Calculated properties

HfTaN (space group Cmmm) by HSE (remark: without LO-TO splitting) -> highest Γ-point phonon frequency 589 cm^-1